Si(111) with one H bonded to every outermost Si atom, etch step OH(g) → OH (on its neighbour Si and a further Si), with the surface's Si-Si parted (the first reaction of OH• near the Si-Si back bond of (*Si)2Si(OH)2; once the site has reacted with 1 H2O), 1.15 nm² cell by r²SCAN+rVV10 (remark: its electronic state is in doubt) -> d(Si–O) of the new bond in the product 1.80 angstrom
OH-terminated α-cristobalite SiO2(101) with 4.9 OH nm⁻² as single silanols, reaction O-H* + SiMe(NMe2)3 → O-SiMe(NMe2)2* + HNMe2 (first ligand exchange), 1.63 nm² cell by r²SCAN+rVV10 -> newly formed Si–O bond distance in the final state 1.66 angstrom
hydroxylated HfO2(-111) of the monoclinic phase, with 2.3 terminal and 2.3 bridging OH groups per nm², reaction O-H* + Si3H8 → O-SiH2(SiH3)* + SiH4 (first ligand exchange), 1.31 nm² cell by r²SCAN+rVV10 -> newly formed Si–O bond distance in the final state 1.61 angstrom
amorphous Si3N4 substrate covered with NH2 at 4.3 per nm² and NH at 4.3 per nm², etch step (*N)2Si(OH)2 + H2O(g) → (*N)Si(OH)3 + *NH (H2O breaking the Si-N back bond; once the site has reacted with 1 H2O), at the Si that starts bonded to O at 1.65, O at 1.66, N at 1.74 and N at 1.74 Å, whose 1.74 Å bond breaks, 1.16 nm² cell by r²SCAN+rVV10 (remark: its edge-sharing tetrahedra may be unusually reactive; one patch of a glass that a learned potential made; one site of one small amorphous model; the surface is metastable, as it has a lower form) -> newly formed Si–O bond distance in the product state 1.69 angstrom, newly formed N–H bond distance in the product state 1.02 angstrom